DFT results

Compound & Symmetry & Theory & Magnetic moment per atom [μ_B/atom] \\
\hline
Mn4PdPtNi6 & C2/m & r2SCAN meta-GGA & 1.6 \\